Computed values

Formula; Symmetry; System; Theory; Remark; Result
Si vacancy with added H near the interface of SiO2 on Si(001) (model 2); -; 2.7 Å from interface 1 on the Si side; HISS; "one site in one model; includes a wider rearrangement of the stack; not checked against measurements"; "dissociation energy for release of a free H atom, defect charge q = +1 in both initial and final states 2.79 eV; dissociation energy for release of a free H atom, defect charge q = 0 in both initial and final states 3.10 eV; dissociation energy for release of a free H atom, defect charge q = -1 in both initial and final states 2.99 eV; binding energy referenced to a single H atom in vacuum (p-type limit with EF at the Si VBM, positive for exothermic binding) 2.79 eV; energy gained on binding a free hydrogen atom when the Fermi level lies at silicon mid-gap 3.10 eV; binding energy Eb with respect to a free H atom (EF at the Si CBM, Eb > 0 if bound) 2.99 eV"
the second intermediate in the aqueous cleavage of the Si-O bond of SiF3-OTi(OH)3 (a cluster model of a silicate of Ti) by HF; -; "3 further explicit waters, etchant at 1 mol/L, associative path; at this point: adduct"; ωB97M-V/SMD//B3LYP-D4; -; "Wiberg bond order (WBO) of the silicon–oxygen bond to the leaving group 0.70; IAO charge on the central Si atom 2.05 e; IAO atomic charge on the departing O atom -0.90 e"
wurtzite ZnS alloyed with Cd at 16.7% of the cation sites; -; single-domain, fully relaxed Zn40Cd8S48 supercell, one special quasi-random structure; LDA; not checked against measurements; "stiffness coefficient C11 127 GPa; stiffness coefficient C12 64 GPa; stiffness coefficient C13 52 GPa; stiffness coefficient C33 150 GPa; stiffness coefficient C44 27 GPa"
the reaction SiH3CH3* → SiH2CH3* + H* on Si-terminated MnP-type RhSi(011) (axes b < a < c) precovered with 12.6 Si per nm²; -; 1.58 nm² cell; rev-vdW-DF2; "not checked against measurements; the search may have missed a lower arrangement of the layer"; reaction energy E_rxn, non-interacting separate adsorbates -0.76 eV
Ru; P63/mmc; Ar migration by the interstitial mechanism; r²SCAN; "not checked against measurements; the small cell strains the interstitial, raising its energy; the small cell strains the saddle, raising its energy"; "energy barrier to diffusion parallel to the (001) plane uncorrected for zero-point vibrations 0.91 eV; (001) in-plane migration barrier with zero-point correction 0.89 eV"
Pca2₁ ZrO2 with 6.25% La on cation sites, compensated by vacancies on 1.56% of O sites; -; +3% biaxially strained (001) film, disorder represented by a single Zr30La2O63 SQS, concerted polarization flip via Pbcm as the oxygens pass between cations from one side of their plane to the other; HSE06 on r2SCAN+rVV10 geometries; -; computed energy band gap (at the transition state) 4.42 eV
near-interface O vacancy complexed with 2 H atoms at HfO2/Si(001); -; 2.7 Å into amorphous HfO2 from interface 1, the upper Si(001) face against HfO2; HISS; "one site in one model; a nearby site is lower; a lower state of another sort isn't counted; a lower structure may be missing; not checked against measurements"; ΔE_pass (molecular H2 reference, EF at Si midgap, negative if exothermic) -0.51 eV
In_6 on fully CH3-terminated Si(111) (one CH3 on each top Si atom); -; lowest-energy geometry found, no chemical reaction with the support; HSE06+D3(BJ)//r2SCAN+rVV10; the same calculation in r2SCAN+rVV10 missed its lab check; "cluster binding energy per atom vs. separated adatoms on the surface (positive = bound) 1.27 eV; Eb = (E_slab + n E_atom − E_cluster/slab)/n 1.65 eV; reaction energy for dissociation into adsorbed fragments of 4 and 2 atoms 2.17 eV"